Crystal  Symmetry  System  Method  Quadrupole coupling eQVzz/h of ¹¹B [MHz]  Field-gradient asymmetry η  Net spin on the atom (in its Voronoi cell) [electrons]  Net s spin on the atom (in its PAW sphere) [electrons]  Net p spin on the atom (in its PAW sphere) [electrons]
BN  F-43m  C on N's site next to a vacancy of B, charge -1, spin 1/2, about Cs symmetry, nucleus: B with 4 N at 1.52 to 1.59 Å, 1.52 Å from the atom with the most spin, mean of 2 alike, the lower in isotropic coupling's size of 2 such  hybrid DFT (HSE06)  -0.52  0.80  0.000  -0.003  -0.005